Calculated properties

Sr2SnS3Se (space group Ama2) | LC-ωPBE | calculated widest gap near the Fermi level: 8.444 eV | calculated gap between filled and empty levels: 8.444 eV